Computed values

* La$_{4}$Pt$_{3}$ (R$\bar{3}$c, No. 167): r2SCAN, for the best-conducting or the mean polarisation (remark: above a zero of ε1 at 0.74 eV that is too damped to count) energy ħω_pl of the lowest plasma resonance (highest-conductivity or mean polarisation) 2.60 eV
* BN (P6$_{3}$/mmc, No. 194): r2SCAN+rVV10 calculated density 2.17 g/cc, energy relative to competing phases 14 meV/atom, atomisation energy per atom 6.94 eV per atom [observed: density = 2.27 g/cm³ (hexagonal, theoretical density), cohesive energy = 6.6 eV per atom (hexagonal)]
* LiNiGaAl (F-43m): r²SCAN average volume per atom 12.4 Å^3/atom
* NaSe$_{2}$Zr (I4$_{1}$/amd, No. 141), (101)-oriented surface: r²SCAN WF 3.04 eV
* SbAsTe3 (C2/m): r2SCAN+rVV10 magnetic moment 0.00 μB/atom
* Cd$_{2}$PtZr (F$\bar{4}$3m, No. 216): HSE06 average volume per atom 18.8 Å^3/atom
* Pd2Cu11Zn7 (I4/mmm): r²SCAN average volume per atom 12.5 Å^3/atom
* HfO$_{8}$W$_{2}$ (Pma2, No. 28): HSE06 theoretical E$_{g}$^dir 1.92 eV
* Sr2AlTa3O11 (R-3c): HSE06 theoretical band gap 5.55 eV
* α-AgMgSb, temperature: 300: HSE06 relative contribution of four-phonon processes to the scattering of heat-carrying modes at room temperature, from the Boltzmann transport equation with HSE06 23.4 %, mean free path above which phonons carry half of the heat at room temperature (Boltzmann transport, HSE06) 10.0 nm
* CdGeSe$_{2}$Sn$_{2}$Te$_{3}$Zn (P3m1, No. 156): r²SCAN theoretical band gap 1.06 eV
* Bi$_{2}$Cl$_{7}$Se$_{2}$ (P4/n, No. 85): a symmetry test for polarity (on r2SCAN+D4's structure) ideal switching field 0 MV/cm
* HgBeSe2 (I-42d), carriers: electrons: PBEsol, with HSE06's band energies percentage of n-type resistivity due to acoustic-phonon scattering, rounded to the nearest 5% 0.00 %, conduction-band density-of-states mass from the HSE06 band structure 0.16 m_e
* BaAg9 (C2/m), (010) surface: PBEsol WF 4.01 eV
* CH$_{3}$NH$_{3}$Na$_{2}$InSi(BF$_{4}$)$_{2}$F$_{6}$ (R3m, No. 160): r2SCAN+rVV10 energy relative to competing phases 58 meV/atom
* SiZr$_{2}$ (I4/mcm, No. 140), spin-orbit: if heavy: phonons alone in r2SCAN, at 300 K r2SCAN electron-phonon resistivity at room temperature, SOC-corrected where applicable 20.43 uOhm cm, electron mean free path λ at room temperature (r2SCAN, with any SOC correction) 9.9 nm